Calculated properties

[DD-RSH-CAM with spin-orbit coupling] SrPb3S4 (R-3m): computed excess of the least direct gap over the band gap by DD-RSH-CAM = 0.00 eV